Calculated properties

| formula | space group | system | method | remark | result | measured |
|---|---|---|---|---|---|---|
| Ca2MnBr6 | - | neutral Ca vacancy in a sheet, 27-atom cell, from the pure elements | hybrid DFT (HSE06) | - | formation energy 8.10 eV | - |
| IrCo₂Ga intermetallic | F4̄3m, no. 216 | (110) facet, thickness t = 8.2 Å | r2SCAN+rVV10 | - | theoretical band gap 0.00 eV | - |
| ordered CaPdAl₂Si₀.₅Ge₀.₅ | Amm2, no. 38 | - | DFT (LDA) | doubtful: it includes the strain energy of another functional's geometry | mixing enthalpy with respect to I4mm CaPdAl₂Ge and I4mm CaPdAl₂Si 0.450 meV/atom | - |
| orthorhombic CaTiO3 | Pnma | Ta substituting for Ti, 25% Ta | DFT (r2SCAN) | doubtful | theoretical largest gap near EF 3.130 eV | CaTiO3 (Pnma): band gap 3.4 eV (n-type) |